We ran r2SCAN+rVV10 on the Chevrel-phase Mo$_{3}$Te$_{4}$(10$\bar{1}$1)/cubic LaB$_{6}$(111) interface and found that its ideal work of separation is 0.685 J m-2, its shortest distance across the interface is 2.38 Å and its contact potential difference V$_{CPD}$ is 1.11 eV.